tetragonal Mn$_{5}$Fe$_{2}$Ni$_{3}$ [P4/mmm] / MEAM (force field) / stiffness matrix element C11: 129.7 GPa / stiffness matrix element C12: 184.9 GPa / stiffness matrix element C13: 140.3 GPa / stiffness matrix element C33: 192.2 GPa / stiffness matrix element C44: 97.20 GPa
tetragonal Cs$_{3}$FeBr$_{5}$ [I4/mcm] / r²SCAN / maximum atom-resolved spin moment: 3.509 Bohr magnetons
tetragonal ordered Sr$_{4}$As$_{0.5}$P$_{2.5}$ [I$\bar{4}$], neutral Sr vacancy defect (site 2 of 2), 28-atom simulation cell / HSEsol / mean density of states in a window of roughly ±0.4 eV centred on E$_{F}$: 0.729 states/eV per atom
tetragonal Mg$_{2}$Pt$_{5}$Cu [I4/mmm], neutral Cu-on-Mg antisite, relative to the pure elements, supercell of 32 atoms / GGA-PBEsol / E$_{f}$: 1.77 eV
cubic V$_{6}$WSi [Pm$\bar{3}$], Hf incorporated on the vanadium sublattice, 1 of 24 replaced / r²SCAN / mean density of states in a window of roughly ±0.4 eV centred on E$_{F}$: 0.911 states/eV per atom
WMoS$_{3}$Se, As incorporated on the S sublattice (site 2 of 3) in a sheet, 5.56% As doping / HSE / calculated widest band gap in the vicinity of the Fermi level: 1.926 eV / calculated HOMO-LUMO energy gap ΔE$_{HL}$: 0.000 eV
cubic NbRuNiAl [F$\bar{4}$3m] / GGA-PBEsol / mean density of states in a window of roughly ±0.2 eV centred on E$_{F}$: 0.989 states/eV per atom / average band velocity magnitude at E$_{F}$: 2.854 10⁵ m/s / Hill-averaged shear modulus G$_{H}$: 35.60 GPa / Young's modulus (Voigt–Reuss–Hill average): 101.3 GPa / stiffness matrix element C11: 224.2 GPa / stiffness matrix element C12: 213.7 GPa
tetragonal In$_{6}$AlSb$_{7}$ [I$\bar{4}$m2], neutral In vacancy defect (site 3 of 3), relative to the pure elements, supercell of 28 atoms / GGA-PBEsol / E$_{f}$: 2.45 eV